Simulation summary

formula  space group  system  theory  remark  result
Ge3SnC4  #6  -  GFN1-xTB (tight binding)  -  density of states within about 0.2 eV of the Fermi energy 0.256 states/eV per atom
YPSe4  #2  at 0.5 GPa  HSE06+D3(BJ)  -  lowest optical phonon frequency at Γ (imaginary shown as negative) 58.40 cm⁻¹
SnGe4Si  #44  at 3 GPa  r²SCAN  -  lowest optical phonon frequency at Γ (imaginary shown as negative) 61.85 cm⁻¹
GaScYN3  #156  +1.5% uniaxial strain along [1-100]  GLLB-SC  -  calculated lowest direct bandgap 3.176 eV
Al2CTe  #122  -  r2SCAN+D3(BJ)  -  calculated energy gap 1.07 eV
Pt2Nb  #71  -  WC  -  density of states within about 0.2 eV of the Fermi energy 0.547 states/eV per atom; mean Fermi velocity ⟨vF⟩ 6.152 10⁵ m/s
Ag3Sc2  #139  -  PET-OMat-S (machine-learned potential)  -  ΔEf -0.28 eV atom⁻¹
Mg2GeSiAs4  #82  on the lattice of Mg2SnSiAs4  GGA-PBEsol  -  lowest optical phonon frequency at Γ (imaginary shown as negative) 74.50 cm⁻¹
stannite Cu2CdSiTe4  I-42m  -3% uniaxial strain along [100]  HSE06  -  calculated energy gap 1.27 eV
PbCsBr3  #140  +1.6% biaxial strain in the (110) plane, other dimensions held  MACE-MPA-0 (machine-learned potential)  -  energy relative to the unstrained structure 3.109 meV atom⁻¹; mean in-plane stress σ∥ (positive = tensile) 0.711 GPa
Ge3S4Te2  #156  -  LDA  -  ΔEf -0.20 eV atom⁻¹
Cd4Mg2S3Se3  #156  -1% biaxial strain in the (0001) plane  HSE06  -  calculated lowest direct bandgap 2.013 eV
Ca2MgSe3  P-3m1  -  evGW0@PBEsol  -  calculated energy gap 3.93 eV
Ga2In2S3Te  #156  -  LDA  without LO-TO splitting  ω_max(Γ) 304 cm⁻¹
NiSrTeO6  #149  +3.6% biaxial strain in the (0001) plane, other dimensions held  r2SCAN+rVV10  -  calculated energy gap 1.49 eV
Sc3Sb2Se  #71  -3.6% uniaxial strain along [100], other dimensions held  MGGAC  -  calculated energy gap 0.00 eV
ZnCoZrSc  #99  +3% shear strain between [001] and [100]  HSE06  -  magnetic moment per atom 0.24 μB per atom
B3N2P  #119  -  HSE06  -  calculated lowest direct bandgap 2.688 eV
Al2ZnSe2S2  #3  -  PET-OMat-S (machine-learned potential)  -  mean atomic volume 22.8 Å³/atom
MoTaAs2  #44  -  optPBE-vdW  -  ΔEf -0.31 eV atom⁻¹
KRbAs2F8  #5  -  r²SCAN  -  S-wave velocity of the polycrystalline material 1.264 km s⁻¹; elastic Debye temperature θD 162.4 K
TiMoS3Se  P3m1  -  GFN1-xTB (tight binding)  doubtful: it relaxed to a cell whose proportions differ from the given one's by over 8%  density of states within about 0.2 eV of the Fermi energy 0.686 states/eV per atom; VRH shear modulus G 15.74 GPa; Hill-averaged Young's modulus 42.97 GPa; elastic constant C11 133.4 GPa; elastic constant C12 44.84 GPa; elastic constant C13 14.86 GPa
Zn2HgCdSe4  #111  +4.5% shear strain between [110] and [001]  DD-r2SCANH  -  calculated lowest direct bandgap 1.457 eV
Ba4P2O  #64  +1% biaxial strain in the (001) plane  AK13  -  orientationally averaged electronic relative permittivity εr,∞ 5.934; directionally averaged long-wavelength refractive index 2.436